DFT results

According to DFT-PBE, γ-trigermanium tetranitride has an energy relative to the P63/m phase of 67.33 meV/atom.

At the PET-OMat-S+D3(BJ) (machine-learned potential) level, gamma-Si3N4 (Fd-3m) shows an energy relative to the P63/m phase of 85.22 meV/atom.